Relaxed structures from a DFT study of interstitial Be at the Sb core of the 90° Shockley partial in GaSb (F-43m)

They can include metastable forms and reference structures, such as a clean host or a free molecule. Learned potentials proposed many of the starting structures, and made any amorphous part.

The defect in the dipole's cell (BeGa288Sb288, charge -1), relaxed in r2SCAN:
577
Lattice="21.2393 -21.3152 0.0118 23.7565 21.3152 -0.032 0 0 17.3492" pbc="T T T"
Sb 22.12 -18.211 0.02
Ga 24.595 -17.31 0.017
Sb 24.488 -14.652 0.01
Ga 19.471 -13.763 0.008
Ga 26.954 -13.715 0.002
Sb 11.878 -11.116 0.011
Sb 19.438 -11.098 0.008
Sb 26.922 -11.073 -0.002
Ga 21.947 -10.214 0.003
Sb 21.98 -7.553 0.006
Ga 16.978 -6.655 -0.002
Ga 24.486 -6.66 0
Ga 9.308 -6.63 0.016
Sb 9.217 -3.962 0.022
Sb 24.603 -4.001 0.003
Sb 31.992 -4.04 -0.012
Ga 4.159 -3.108 0.022
Ga 19.65 -3.117 0
Ga 27.111 -3.098 -0.006
Sb 20 -0.469 0.001
Sb 41.381 -0.471 -0.002
Sb 27.439 -0.448 0.012
Ga 22.514 0.447 -0.011
Ga 29.978 0.438 -0.001
Ga 38.875 0.404 0.011
Sb 22.854 3.095 -0.002
Sb 30.443 3.071 0.015
Sb 15.517 3.23 0.001
Ga 33.069 3.876 0.03
Ga 17.996 4.049 -0.001
Ga 25.382 3.997 0.003
Sb 33.09 6.577 0.01
Sb 18.07 6.682 -0.002
Sb 25.505 6.657 -0.003
Ga 28.031 7.534 0.005
Ga 35.62 7.497 -0.013
Ga 20.555 7.56 -0.007
Sb 20.58 10.207 -0.005
Sb 28.068 10.201 -0.002
Ga 15.608 11.066 0.014
Ga 23.068 11.102 -0.009
Ga 30.587 11.084 0.003
Sb 15.575 13.704 0.038
Sb 23.031 13.758 -0.008
Sb 30.56 13.757 -0.007
Ga 18.053 14.581 0.016
Ga 25.523 14.649 -0.01
Sb 25.42 17.307 -0.011
Ga 20.401 18.181 0.001
Sb 39.202 -4.097 0.056
Sb 3.798 -0.45 0.11
Ga 1.264 0.449 0.051
Ga 8.603 0.429 0.083
Ga 14.941 0.671 0.342
Ga 12.655 0.662 1.344
Sb 13.227 -3.87 2.006
Ga 35.229 0.23 1.99
Sb 11.873 3.154 2.027
Sb 30.635 -11.082 2.139
Ga 33.136 -10.253 2.149
Sb 33.124 -7.622 2.15
Ga 13.173 -6.561 2.094
Ga 15.854 -3.054 2.144
Sb 34.537 2.932 2.101
Ga 37.022 3.954 2.148
Ga 7.034 4.06 2.124
Ga 14.286 4.146 2.132
Sb 36.946 6.631 2.149
Ga 9.422 7.604 2.096
Sb 18.372 -18.198 2.175
Ga 20.862 -17.303 2.183
Sb 20.744 -14.648 2.177
Sb 28.193 -14.615 2.153
Ga 15.696 -13.758 2.178
Ga 23.236 -13.765 2.174
Sb 15.67 -11.082 2.168
Sb 23.193 -11.109 2.17
Ga 10.624 -10.18 2.186
Ga 18.187 -10.196 2.18
Ga 25.681 -10.215 2.17
Sb 25.702 -7.567 2.167
Sb 10.636 -7.478 2.178
Sb 18.216 -7.528 2.186
Ga 20.741 -6.658 2.177
Ga 28.196 -6.698 2.154
Ga 35.575 -6.673 2.209
Sb 28.274 -4.055 2.155
Sb 5.463 -3.973 2.199
Sb 20.859 -3.998 2.186
Ga 30.76 -3.207 2.165
Ga 23.384 -3.1 2.172
Ga 37.969 -3.141 2.209
Ga 7.971 -3.026 2.234
Sb 31.083 -0.593 2.157
Sb 37.762 -0.48 2.223
Sb 16.402 -0.437 2.244
Sb 23.67 -0.447 2.184
Ga 18.895 0.436 2.203
Ga 26.197 0.459 2.159
Ga 42.556 0.471 2.162
Sb 4.598 3.102 2.176
Sb 19.148 3.092 2.169
Sb 26.621 3.1 2.172
Ga 21.644 3.991 2.17
Ga 29.2 3.958 2.19
Sb 21.766 6.649 2.163
Sb 29.294 6.633 2.173
Sb 14.35 6.757 2.163
Ga 31.847 7.482 2.188
Ga 16.848 7.557 2.164
Ga 24.266 7.552 2.164
Sb 16.858 10.189 2.167
Sb 24.31 10.213 2.162
Sb 31.871 10.182 2.169
Ga 19.339 11.074 2.168
Ga 26.816 11.108 2.163
Sb 19.305 13.716 2.174
Sb 26.794 13.773 2.162
Ga 21.774 14.635 2.161
Ga 29.303 14.675 2.164
Sb 21.668 17.289 2.159
Ga 24.136 18.191 2.155
Sb 23.812 20.853 2.169
Sb 35.506 -4.016 2.262
Ga 5.099 0.459 2.262
Sb 7.685 -0.36 2.422
Be 33.299 -0.222 2.873
Sb 12.664 -0.384 3.873
Ga 12.077 -2.982 4.228
Ga 10.672 4.111 4.226
Sb 24.476 -14.66 4.345
Sb 16.993 -14.634 4.346
Ga 26.955 -13.771 4.338
Sb 11.882 -11.121 4.349
Sb 19.452 -11.094 4.344
Sb 26.902 -11.127 4.335
Ga 29.386 -10.256 4.317
Ga 14.393 -10.17 4.329
Ga 21.957 -10.216 4.342
Sb 21.987 -7.558 4.34
Sb 29.375 -7.628 4.327
Sb 14.408 -7.474 4.304
Ga 31.875 -6.846 4.327
Ga 24.488 -6.662 4.336
Sb 31.847 -4.239 4.331
Sb 39.23 -4.056 4.341
Sb 24.6 -4.008 4.334
Ga 27.105 -3.117 4.326
Sb 27.366 -0.466 4.327
Sb 41.421 -0.449 4.35
Ga 29.883 0.365 4.285
Ga 38.941 0.504 4.329
Sb 30.483 2.992 4.329
Sb 15.433 3.098 4.277
Sb 22.859 3.097 4.339
Sb 38.373 3.119 4.328
Sb 8.203 3.228 4.329
Ga 33.173 3.725 4.301
Ga 17.921 3.973 4.329
Ga 25.386 4.002 4.332
Ga 40.87 4.024 4.324
Sb 33.127 6.481 4.328
Sb 18.039 6.626 4.327
Sb 10.656 6.741 4.251
Sb 25.514 6.667 4.33
Ga 20.528 7.522 4.331
Ga 35.633 7.49 4.319
Ga 13.131 7.609 4.329
Ga 28.04 7.558 4.325
Sb 13.122 10.233 4.327
Sb 20.568 10.174 4.33
Sb 28.092 10.232 4.326
Ga 15.618 11.068 4.324
Ga 23.053 11.087 4.329
Ga 30.617 11.136 4.322
Sb 15.596 13.702 4.324
Sb 23.022 13.744 4.329
Sb 30.625 13.826 4.324
Ga 18.063 14.611 4.333
Ga 25.511 14.64 4.327
Sb 25.398 17.297 4.327
Ga 20.434 18.198 4.331
Sb 22.118 -18.206 4.358
Ga 24.596 -17.31 4.356
Ga 19.495 -13.753 4.35
Ga 16.954 -6.616 4.355
Ga 9.392 -6.509 4.355
Sb 17.039 -3.943 4.367
Sb 9.416 -3.796 4.362
Ga 4.126 -3.117 4.355
Ga 19.612 -3.096 4.354
Sb 3.771 -0.456 4.363
Sb 19.957 -0.447 4.436
Ga 15.147 0.424 4.394
Ga 22.495 0.448 4.385
Ga 1.261 0.457 4.353
Ga 34.25 -3.265 4.504
Ga 8.792 0.662 4.694
Sb 33.661 -0.715 5.141
Ga 11.073 0.65 5.699
Sb 31.067 -0.7 6.392
Sb 37.752 -0.492 6.423
Sb 11.821 3.141 6.374
Ga 9.426 7.575 6.442
Sb 18.376 -18.203 6.54
Ga 20.866 -17.309 6.537
Sb 20.744 -14.652 6.526
Sb 28.184 -14.614 6.524
Ga 23.236 -13.772 6.521
Ga 15.707 -13.748 6.512
Sb 15.675 -11.077 6.496
Sb 23.186 -11.117 6.515
Sb 30.632 -11.104 6.484
Ga 10.624 -10.182 6.513
Ga 18.195 -10.202 6.511
Ga 25.674 -10.228 6.504
Ga 33.121 -10.249 6.513
Sb 25.686 -7.582 6.508
Sb 33.116 -7.627 6.516
Sb 10.634 -7.483 6.521
Sb 18.228 -7.539 6.506
Ga 35.613 -6.815 6.524
Ga 20.751 -6.664 6.509
Ga 28.177 -6.726 6.501
Ga 13.168 -6.564 6.494
Sb 28.218 -4.089 6.51
Sb 5.435 -4.001 6.514
Sb 20.873 -4.006 6.507
Sb 13.214 -3.87 6.483
Ga 30.701 -3.3 6.493
Ga 37.982 -3.164 6.488
Ga 7.931 -3.052 6.511
Ga 23.4 -3.108 6.508
Sb 23.732 -0.458 6.525
Ga 26.24 0.463 6.509
Ga 42.595 0.468 6.523
Sb 4.587 3.112 6.52
Sb 19.117 3.081 6.505
Sb 26.632 3.105 6.491
Ga 14.305 4.009 6.462
Ga 21.627 3.978 6.499
Ga 29.205 3.967 6.459
Ga 37.067 3.988 6.514
Ga 7.037 4.065 6.526
Sb 21.757 6.639 6.499
Sb 29.295 6.64 6.482
Sb 14.329 6.66 6.48
Sb 36.956 6.655 6.494
Ga 16.819 7.526 6.487
Ga 24.259 7.543 6.493
Ga 31.846 7.488 6.461
Sb 16.845 10.168 6.486
Sb 24.304 10.204 6.495
Sb 31.87 10.187 6.478
Ga 19.329 11.06 6.492
Ga 26.809 11.096 6.49
Sb 19.305 13.707 6.488
Sb 26.782 13.758 6.493
Ga 21.775 14.634 6.497
Ga 29.286 14.654 6.484
Sb 21.676 17.291 6.499
Ga 24.146 18.198 6.504
Sb 23.873 20.867 6.525
Sb 35.589 -4.195 6.552
Ga 15.805 -3.014 6.559
Sb 7.34 -0.435 6.62
Ga 18.655 0.441 6.594
Ga 4.859 0.45 6.575
Sb 34.554 3.04 6.559
Sb 16.056 -0.353 6.744
Ga 35.306 0.475 6.784
Sb 11.071 -0.416 8.207
Sb 14.443 -7.524 8.642
Sb 39.22 -4.098 8.641
Ga 11.716 -3.011 8.555
Sb 27.494 -0.458 8.634
Ga 30.065 0.435 8.629
Ga 38.873 0.401 8.626
Sb 30.463 3.077 8.626
Ga 10.687 4.087 8.561
Sb 33.093 6.597 8.644
Sb 10.646 6.714 8.61
Ga 28.029 7.536 8.649
Ga 13.131 7.561 8.648
Ga 30.586 11.087 8.646
Ga 18.063 14.575 8.649
Sb 22.12 -18.212 8.712
Ga 24.594 -17.312 8.703
Sb 16.967 -14.653 8.691
Sb 24.486 -14.655 8.692
Ga 19.474 -13.762 8.694
Ga 26.952 -13.72 8.682
Sb 11.88 -11.109 8.689
Sb 19.439 -11.097 8.688
Sb 26.918 -11.079 8.677
Ga 14.402 -10.205 8.67
Ga 21.947 -10.214 8.685
Ga 29.411 -10.209 8.654
Sb 21.98 -7.553 8.686
Sb 29.429 -7.567 8.667
Ga 16.98 -6.654 8.679
Ga 24.487 -6.661 8.682
Ga 31.925 -6.709 8.684
Ga 9.308 -6.628 8.689
Sb 31.971 -4.067 8.675
Sb 9.216 -3.961 8.697
Sb 17.101 -3.991 8.674
Sb 24.599 -4.001 8.688
Ga 4.16 -3.109 8.704
Ga 19.651 -3.114 8.682
Ga 27.108 -3.103 8.682
Sb 20.001 -0.466 8.683
Sb 41.383 -0.472 8.673
Ga 22.517 0.448 8.674
Sb 38.341 3.042 8.685
Sb 8.267 3.107 8.663
Sb 22.853 3.096 8.668
Sb 15.515 3.229 8.673
Ga 33.074 3.904 8.658
Ga 25.382 3.999 8.654
Ga 40.835 3.998 8.683
Ga 17.994 4.05 8.67
Sb 18.068 6.683 8.661
Sb 25.503 6.659 8.661
Ga 35.627 7.507 8.659
Ga 20.553 7.559 8.666
Sb 13.123 10.189 8.656
Sb 20.58 10.205 8.665
Sb 28.067 10.203 8.657
Ga 15.623 11.016 8.664
Ga 23.067 11.102 8.665
Sb 15.605 13.641 8.674
Sb 23.032 13.758 8.668
Sb 30.56 13.76 8.654
Ga 25.524 14.649 8.667
Sb 25.422 17.307 8.671
Ga 20.416 18.18 8.663
Ga 34.486 -3.293 8.756
Sb 3.798 -0.451 8.805
Ga 1.264 0.448 8.767
Ga 8.602 0.428 8.761
Ga 14.94 0.671 9.018
Sb 34.992 -0.702 9.121
Ga 12.654 0.66 10.02
Sb 13.227 -3.867 10.681
Sb 37.545 -0.686 10.652
Sb 11.873 3.15 10.702
Sb 28.189 -14.621 10.832
Sb 15.644 -11.125 10.848
Sb 23.197 -11.106 10.85
Sb 30.624 -11.096 10.821
Ga 33.12 -10.275 10.836
Ga 25.688 -10.202 10.849
Sb 25.72 -7.55 10.847
Sb 33.108 -7.65 10.845
Ga 28.217 -6.664 10.835
Ga 13.173 -6.558 10.771
Sb 28.319 -4.01 10.839
Ga 37.991 -3.295 10.822
Ga 15.854 -3.052 10.821
Ga 30.821 -3.142 10.85
Sb 31.112 -0.491 10.843
Sb 23.71 -0.448 10.85
Ga 26.258 0.455 10.81
Sb 19.149 3.1 10.843
Sb 26.619 3.104 10.82
Ga 36.887 3.818 10.829
Ga 21.649 3.996 10.843
Ga 29.182 3.976 10.805
Ga 7.035 4.055 10.803
Ga 14.286 4.141 10.807
Sb 36.874 6.539 10.825
Sb 29.286 6.648 10.816
Sb 21.766 6.654 10.838
Sb 14.352 6.751 10.839
Ga 16.854 7.541 10.835
Ga 31.823 7.532 10.811
Ga 9.417 7.591 10.776
Ga 24.27 7.55 10.835
Sb 16.865 10.167 10.833
Sb 24.309 10.211 10.836
Sb 31.86 10.216 10.819
Ga 19.338 11.075 10.834
Ga 26.818 11.101 10.832
Sb 19.3 13.719 10.83
Sb 26.794 13.766 10.837
Ga 21.77 14.632 10.835
Ga 29.304 14.666 10.835
Sb 21.659 17.285 10.835
Ga 24.127 18.188 10.835
Sb 18.365 -18.219 10.881
Ga 20.856 -17.31 10.877
Sb 20.738 -14.655 10.862
Ga 15.64 -13.819 10.857
Ga 23.233 -13.763 10.856
Ga 10.624 -10.174 10.859
Ga 18.166 -10.222 10.859
Sb 10.636 -7.474 10.853
Sb 18.207 -7.546 10.865
Ga 35.608 -6.878 10.87
Ga 20.734 -6.667 10.857
Sb 35.579 -4.276 10.921
Sb 5.464 -3.981 10.877
Sb 20.859 -4.002 10.867
Ga 23.386 -3.1 10.856
Ga 7.97 -3.029 10.911
Sb 16.405 -0.434 10.92
Ga 18.895 0.443 10.881
Ga 42.474 0.438 10.887
Ga 5.104 0.454 10.948
Sb 34.24 3.001 10.869
Sb 4.601 3.097 10.856
Sb 23.761 20.845 10.866
Ga 33.59 0.394 11.018
Sb 7.689 -0.364 11.101
Sb 12.666 -0.383 12.549
Ga 12.077 -2.981 12.903
Ga 10.674 4.103 12.902
Sb 10.655 6.731 12.927
Sb 22.132 -18.211 13.035
Ga 24.606 -17.304 13.032
Sb 16.937 -14.699 13.024
Sb 24.485 -14.651 13.021
Ga 19.451 -13.789 13.027
Ga 26.964 -13.752 13.013
Sb 11.878 -11.123 13.023
Sb 19.434 -11.122 13.02
Sb 26.922 -11.101 13.011
Ga 14.385 -10.176 13.005
Ga 21.944 -10.227 13.018
Ga 29.405 -10.21 12.993
Sb 21.988 -7.565 13.016
Sb 29.421 -7.568 13.004
Sb 14.407 -7.479 12.979
Ga 24.493 -6.656 13.013
Ga 31.915 -6.723 13.008
Ga 16.95 -6.619 13.03
Ga 9.391 -6.51 13.031
Sb 31.973 -4.086 13.012
Sb 39.234 -4.095 13.012
Sb 24.621 -3.999 13.012
Sb 17.039 -3.945 13.041
Sb 9.416 -3.798 13.037
Ga 34.43 -3.182 13.037
Ga 4.12 -3.127 13.032
Ga 19.61 -3.094 13.028
Ga 27.132 -3.095 13.008
Sb 34.913 -0.599 13.001
Sb 3.761 -0.465 13.037
Sb 41.196 -0.481 13.022
Sb 27.421 -0.443 12.999
Ga 38.521 0.34 12.997
Ga 1.247 0.447 13.028
Ga 22.518 0.448 13.049
Ga 29.932 0.468 12.998
Sb 38.242 3.011 13.005
Sb 15.437 3.098 12.952
Sb 22.868 3.098 13.011
Sb 30.398 3.101 13
Sb 8.206 3.222 13.005
Ga 40.778 3.945 13.002
Ga 17.925 3.98 13.007
Ga 25.399 3.998 13.004
Ga 32.981 3.981 13.007
Sb 18.039 6.634 13.011
Sb 33.059 6.647 13
Sb 25.519 6.663 13.002
Ga 20.529 7.531 13.007
Ga 28.046 7.549 12.998
Ga 35.614 7.487 12.997
Ga 13.13 7.595 13.006
Sb 13.122 10.214 13.005
Sb 20.561 10.185 13.008
Sb 28.092 10.224 12.999
Ga 15.634 11 13.009
Ga 23.051 11.085 13.006
Ga 30.615 11.132 12.999
Sb 15.621 13.613 13.014
Sb 23.014 13.743 13.007
Sb 30.624 13.823 12.999
Ga 18.063 14.581 13.004
Ga 25.506 14.632 13.003
Sb 25.389 17.289 13.005
Ga 20.421 18.199 13.003
Sb 19.971 -0.445 13.105
Ga 15.149 0.426 13.068
Ga 8.799 0.657 13.37
Ga 11.078 0.649 14.376
Ga 33.594 0.391 14.997
Ga 42.511 0.435 15.149
Sb 34.229 3.003 15.147
Sb 11.825 3.139 15.051
Ga 14.309 4.006 15.138
Ga 9.425 7.573 15.113
Sb 18.363 -18.223 15.191
Ga 20.855 -17.315 15.195
Sb 20.74 -14.657 15.193
Sb 28.185 -14.615 15.196
Ga 15.635 -13.821 15.184
Ga 23.235 -13.765 15.19
Sb 15.643 -11.128 15.167
Sb 23.197 -11.106 15.187
Sb 30.627 -11.106 15.154
Ga 33.111 -10.253 15.178
Ga 10.622 -10.18 15.191
Ga 18.167 -10.233 15.183
Ga 25.688 -10.201 15.176
Sb 18.216 -7.561 15.178
Sb 33.107 -7.632 15.178
Sb 10.634 -7.482 15.195
Sb 25.719 -7.547 15.18
Ga 35.609 -6.868 15.178
Ga 20.74 -6.675 15.18
Ga 28.215 -6.655 15.171
Ga 13.167 -6.562 15.166
Sb 35.587 -4.27 15.154
Sb 5.436 -4.01 15.189
Sb 20.87 -4.014 15.176
Sb 28.317 -4.003 15.179
Sb 13.214 -3.869 15.157
Ga 38.005 -3.302 15.205
Ga 7.931 -3.056 15.185
Ga 23.399 -3.109 15.178
Ga 30.817 -3.13 15.168
Ga 15.804 -3.012 15.232
Sb 23.744 -0.46 15.194
Sb 31.101 -0.48 15.157
Ga 4.866 0.448 15.237
Ga 26.259 0.462 15.187
Sb 4.595 3.11 15.191
Sb 19.124 3.084 15.181
Sb 26.621 3.109 15.185
Ga 36.876 3.815 15.177
Ga 21.636 3.98 15.174
Ga 29.181 3.988 15.193
Ga 7.041 4.065 15.198
Sb 36.87 6.537 15.168
Sb 21.761 6.642 15.174
Sb 14.333 6.656 15.157
Sb 29.285 6.656 15.181
Ga 16.821 7.527 15.18
Ga 24.266 7.538 15.171
Ga 31.825 7.527 15.194
Sb 16.844 10.169 15.197
Sb 24.306 10.2 15.172
Sb 31.86 10.212 15.178
Ga 19.325 11.07 15.178
Ga 26.813 11.086 15.17
Sb 19.29 13.718 15.185
Sb 26.782 13.75 15.168
Ga 21.763 14.634 15.176
Ga 29.287 14.644 15.164
Sb 21.654 17.29 15.178
Ga 24.128 18.195 15.176
Sb 23.82 20.86 15.175
Sb 37.569 -0.696 15.33
Sb 7.344 -0.439 15.291
Ga 18.661 0.444 15.262
Sb 16.06 -0.352 15.416
Sb 35.061 -0.656 16.872
Sb 11.071 -0.417 16.883
Ga 11.716 -3.012 17.23
Ga 10.688 4.09 17.235
Ga 14.399 -10.208 17.337
Ga 29.414 -10.198 17.321
Sb 29.435 -7.555 17.333
Sb 14.441 -7.527 17.311
Ga 31.928 -6.684 17.338
Sb 17.099 -3.993 17.344
Ga 34.497 -3.219 17.295
Sb 38.324 3.039 17.323
Sb 8.269 3.109 17.337
Ga 40.819 3.995 17.316
Sb 10.648 6.718 17.281
Ga 13.133 7.566 17.319
Sb 13.123 10.195 17.321
Sb 16.964 -14.655 17.353
